r2SCAN meta-GGA run on Zn6SSe2Te3 (space group P3m1) finished: V/N = 25 Å³ per atom
HSE12 run on CsYLuF7 (space group Amm2) finished: theoretical minimum direct band gap = 9.471 eV
HSE06 hybrid DFT run on TeSe3 (space group R-3c) (remark: doubtful) finished: density of states N(E) averaged over approximately E_F ± 0.2 eV = 0.335 states/eV per atom
DFT (PBEsol) run on BaPtInSn2 (space group Imm2), -1.6% biaxial strain in the (001) plane finished: lowest optical phonon frequency at Γ (imaginary shown as negative) = 50.55 cm⁻¹
r2SCAN+SOC run on Mo3Rh5 (space group Amm2) finished: V/N = 14 Å³ per atom
SG4 run on ordered ZnS0.5Se0.5 (space group P-4m2) finished: theoretical band gap E_g = 1.6 eV
TM run on Sc3Zn4Si2 (space group P-62m) finished: density of states N(E) averaged over approximately E_F ± 0.2 eV = 0.358 states/eV per atom
DFT-LDA run on CaTlO6Cl (space group P312) finished: ΔH_f = -0.7 eV atom⁻¹